Simulation summary

## diamond cubic Si (Fd-3m), Sn on Si's site next to interstitial C, charge -1, spin 1/2, about Cs symmetry, nucleus: C with 3 Si at 1.76 to 1.79 Å, part of the defect, 1.76 Å from the atom with the most spin
HSE06 results
remark: probably depends on the cell's size
¹³C hyperfine tensor eigenvalue with the smallest absolute value: -1.27 MHz
¹³C hyperfine principal value A_2 (intermediate in magnitude): 1.86 MHz
largest-magnitude principal value of the ¹³C hyperfine tensor: -2.09 MHz
part of the ¹³C hyperfine constant a_iso due to core-electron spin polarization: -0.21 MHz

## the gas-phase reaction BH2(NH2) → BH(NH2) + H
ωB97M(2)//PBE0-D3(BJ) results
remark: not checked against measurements
BDE at 298 K: 445.2 kJ mol⁻¹

## the gas-phase dissociation GaH2(SiMe3)⁻ → GaH2⁻ + SiMe3
ωB97M-V//ωB97X-D3(BJ) results
remark: not checked against measurements
reaction energy for dissociation at 0 K: 2.32 eV

## SnLuLi (P63mc, no. 186), r2SCAN structure
LAK + Boltzmann transport with a constant relaxation time results
remark: the same calculation in r2SCAN missed its lab check on Hall coefficients for a constant mean free path; a component's sign depends on the scattering that is assumed
ordinary low-field Hall coefficient R_H for B ∥ a at 295 K (negative for electrons): 1.25 ×10⁻¹⁰ m³/C
ordinary Hall resistivity per unit field ρ_H/B at 295 K for weak B along c (negative for electron-like conduction): 13.1 ×10⁻¹⁰ m³/C
295 K ordinary Hall coeff. (low field, avg. over directions, − for electrons, + for holes): 5.20 ×10⁻¹⁰ m³/C

## the gas-phase dissociation RuF2(CO) → RuF(CO) + F
B2GP-PLYP-D3(BJ)//ωB97X-D3(BJ) results
remark: not checked against measurements
D_0: 4.13 eV

## bare (111) facet of bixbyite-structured In2O3, ligand transfer O* + Hacac → O-H* + acac*, which hands acac to a top In atom (originally bonded to 5 O), 1.78 nm² cell
r2SCAN+rVV10 results
ZPE correction to the activation energy from the adsorbed state: -0.11 eV
zero-point energy correction to the transition-state energy, relative to the separated reactants: -0.10 eV
zero-point correction to the adsorption energy before reaction: 0.01 eV
ZPVE correction to ΔE_rxn (product relative to separated reactants): 0.01 eV

## fluorinated wurtzite ZnO(10-10), with 11.9 F per nm², surface Zn atom (bonded to 3 O and F; 2.6 Å below the surface's top heavy atom; one of 4 alike)
r2SCAN on r2SCAN+rVV10 geometries results
remark: the surface is metastable, as it has a lower form
Zn Bader charge (ground state): 1.29 e
Bader charge on core-ionised Zn, counting the hole's positive charge: 1.89 e

## gadolinium-doped wurtzite Al0.75Sc0.25N (8.33% of cation sites), stress-free, one quasi-random Al32Sc12Gd4N48 cell
HSE06 results
remark: the same calculation in r2SCAN+rVV10 missed its lab check
k_t²: 17.0 %